Simulation summary

When Nb3Ru6Co2Ni (Pmm2) is calculated with GGA-PBE, the heat of formation is -0.17 eV/atom.
When Li4YTaO6 (C2) is calculated with revPBE (remark: doubtful), the hole effective mass mh* harmonically averaged over directions is 1.828 mₑ.